Calculated properties

Cu₁₅Mg₈MnO₃₂ (space group C2/m) by r²SCAN+U (remark: the magnetic order is undecided) -> lead of parallel spins over the best other order -0.1 meV per magnetic atom
TiCuIn (space group P6₃/mmc) by r2SCAN meta-GGA -> lead of parallel spins over the best other order -14.4 meV per magnetic atom